First-principles data

Q: What does DFT-PBEsol give for SrInAgSSe2 (Cmcm)?
A: The formation energy from the elements is -0.89 eV per atom.

Task: estimate the PET-OMat-S (machine-learned potential) result for V4Mo3Rh (P4/mmm).
Answer: formation energy from the elements -0.17 eV per atom

Task: estimate the hybrid DFT (HSE06) result for Pt₂B (P4/mmm).
Answer: formation energy from the elements -0.19 eV per atom

Task: estimate the DFT (LDA) result for Nb₅BaO₈ (P4/m) (remark: doubtful: it includes the strain energy of another functional's geometry).
Answer: formation energy from the elements -2.85 eV per atom

Q: What does DFT-PBEsol give for MoPtSi (Cmmm)?
A: The formation energy from the elements is -0.28 eV per atom.

Q: What does DFT (r2SCAN) give for Sn2Ge5Te7 (R-3m)?
A: The formation energy from the elements is -0.07 eV per atom.

Q: What does r²SCAN+rVV10 give for Mn₂KCl₇ (Cmmm) (remark: not the ground state; doubtful: it includes the strain energy of another functional's geometry)?
A: The formation energy from the elements is -1.51 eV per atom.

Task: estimate the optPBE-vdW result for AuSnSb (P-43m).
Answer: formation energy from the elements -0.02 eV per atom

Q: What does DFT-PBEsol give for AlInPSb (P3m1)?
A: The formation energy from the elements is -0.12 eV per atom.

Task: estimate the r²SCAN+rVV10 result for TaMo2Ni (R-3m).
Answer: formation energy from the elements 0.34 eV per atom

Q: What does DFT-PBEsol give for GaFeCr₂N (P4/mmm)?
A: The formation energy from the elements is -0.36 eV per atom.

Q: What does MACE-MPA-0 (machine-learned potential) give for In₂BAl₂P₅ (I-4m2)?
A: The formation energy from the elements is -0.22 eV per atom.

Q: What does DFT (LDA) give for Fe₃CrS₄ (P-43m) (remark: doubtful: it includes the strain energy of another functional's geometry)?
A: The formation energy from the elements is -0.68 eV per atom.

Q: What does PET-OMat-S (machine-learned potential) give for GeC (P3m1)?
A: The formation energy from the elements is 0.37 eV per atom.

Task: estimate the BEEF-vdW result for Mo7Ni (P2/m) (remark: doubtful: it includes the strain energy of another functional's geometry).
Answer: formation energy from the elements 0.09 eV per atom

Task: estimate the MACE-MPA-0 (machine-learned potential) result for Fe₄Sr₂GeP₃ (Amm2).
Answer: formation energy from the elements -0.68 eV per atom